ZnNaHCl₂ (Pmmm, No. 47), at 10 GPa
functional: HSE06@PBE
calculated bandgap: 3.5 eV

ordered WS₀.₂₅Se₁.₇₅ (P3m1, No. 156), [112̄0] axis strained uniaxially by -3%
functional: PBE+D3(BJ)
calculated bandgap: 0.7 eV

WHfO₅ (I4mm, No. 107), at 10 GPa
functional: HSE06@PBE
calculated bandgap: 3.5 eV

ScInO₃ (R3c, No. 161)
functional: PBE0
calculated bandgap: 5.1 eV